Relaxed structures from a DFT study of the recoil ejection of MoO from the surface of a monolayer of MoS2, then modified (S replaced by 2 O: 2.9 per nm²)

They can include metastable forms, forms that only their symmetry keeps from distorting, and reference structures, such as a clean host or a free molecule. Many lattices were held, and may come from another functional. Learned potentials proposed many of the starting structures, and made any amorphous part.

A slab (16 Mo, 8 O and 28 S atoms), relaxed in r2SCAN:
52
Lattice="12.6927 0 0 -6.3464 10.9922 0 0 0 19.3" pbc="T T F"
S -0.036 3.614 1.807
S -1.642 6.42 1.818
S 9.488 3.655 1.937
S 1.613 0.924 2.03
S 11.13 0.893 2.003
S 3.188 3.742 2.019
S 4.775 6.444 2.029
S 7.919 6.458 2.006
S 0.088 9.132 2.046
S -3.148 9.183 2.039
S 6.351 9.171 2.049
S 4.782 0.924 2.059
S 7.929 0.899 2.062
S 6.333 3.666 2.051
S 1.548 6.396 2.061
S 3.212 9.143 2.077
Mo -1.581 4.589 3.397
Mo -0.012 1.904 3.509
Mo 1.409 4.548 3.457
Mo -0.112 7.19 3.483
Mo -3.121 7.288 3.517
Mo 6.359 1.843 3.624
Mo 3.181 1.886 3.587
Mo 9.548 1.861 3.556
Mo 7.961 4.603 3.553
Mo 4.791 4.699 3.56
Mo 6.357 7.332 3.581
Mo -4.747 10.087 3.601
Mo -1.531 10.057 3.599
Mo 1.712 10.056 3.592
Mo 4.771 10.108 3.586
O -0.081 3.693 4.547
O -1.609 6.328 4.547
O 1.123 6.114 4.795
O 4.897 6.402 4.82
O 3.264 9.352 4.86
S 7.987 0.919 5.139
S 1.566 1.003 5.118
S 11.147 0.994 5.116
S 6.355 3.727 5.127
S 9.62 3.734 5.078
S 3.099 3.811 5.067
S 7.996 6.421 5.114
S 0.093 9.027 5.089
S -3.112 9.105 5.125
S 4.76 0.922 5.155
S 6.365 9.18 5.192
Mo 4.069 7.85 5.828
S 1.279 6.064 6.491
O 2.329 7.233 6.524
O 0.069 6.588 7.05
O 4.75 8.08 7.362
